First-principles data

Within PBEsol ΔSCF on r²SCAN+rVV10 geometries, a surface Ru atom (bonded to 6 Al and 4 Ru, and to Ti and I of the adsorbate; 0.1 Å above the adsorbate-free surface's top heavy atom; one of 2 alike) beside reacted TiI4 (split into I3Ti (on Al and Ru) and I (on Al and Ru)) on pristine RuAl (110) facet (surface coverage 1.00 nm⁻²) (remark: its lab check passed, but had no case like this; other products may be lower) is found to have a core-level Ru 3d5/2 binding-energy shift (relative to the substrate's own line) of 0.45 eV.
Within TASK, a-HfO2/a-SiO2 interface with a nearby oxygen vacancy (depth in a-HfO2 = 0.3 Å, relative to interface 1) (remark: one site in one model; a metastable level in HSE06; the same calculation in HSE06 missed its lab check) is found to have a transition level above valence band of amorphous HfO2 (+1/0) of 1.93 eV.
Within ωB97M-V//ωB97X-D3(BJ), gaseous TeHEt (name: ethylhydridotellurium) is found to have a Te 5p share of the orbital emptied by vertical ionization of 97 % and a root-mean-square radius of the orbital emptied by vertical ionization of 1.6 Å.
The reaction Mg(CH3COO)2* + 2 H* (on O) → Mg vacancy holding 2 H + Mg(CH3COO)2(g) at a top Mg atom (originally bonded to 5 O) on clean MgO(100) slab (lateral cell area of 1.41 nm²) was studied in r²SCAN+rVV10 (remark: not checked against measurements; a state may be metastable), where its desorption energy of the etch product equals 3.14 eV.